Computed values

Ta + Bi system (two neutral atoms in free space), lowest electronic state found, positive if the Bi end is positive by scalar-relativistic r2SCAN → dipole moment (1.6 Å apart) -0.02 D, dipole moment (1.8 Å apart) -1.26 D, dipole moment (2 Å apart) -2.40 D, dipole moment (2.2 Å apart) -3.03 D, dipole moment (2.4 Å apart) -3.38 D